Crystal; Space group; Case; Theory; DMFT band gap in the paramagnetic phase [eV]; Maximum single-axis long-lived local moment of the paramagnetic phase from DMFT [μ_B]; Maximum DMFT instantaneous local moment √⟨m_z²⟩ [μ_B]
ZnCrF₅; #15; double counting: following, bands: r2scan, kelvin: 600; r²SCAN+DMFT at 600 K, paramagnetic; 4.67; 2.92; 3.00